At the r²SCAN+rVV10 level, Ac2IrTe in R-3m shows an enthalpy of formation of -1.25 eV/atom.
According to r²SCAN, CaZr2H7 in I4mm has a mean atoms-in-molecules (AIM) basin volume for Ca of 12.1 Å3, a mean atoms-in-molecules (AIM) basin volume for Zr of 13.9 Å3 and a mean atoms-in-molecules (AIM) basin volume for H of 7.3 Å3.
According to r²SCAN, tetragonal Ta2La2SrN6 in #139 has an in-plane (ab) electron effective mass of 0.18 m_e and an electron effective mass along c of 45 m_e.
At the r²SCAN level, Sr3Ca2Mg in Cmmm shows an interband part of Im ε(ω) at a photon energy of 3 eV of 3.3 and an interband part of Im ε(ω) at a photon energy of 5 eV of 1.7.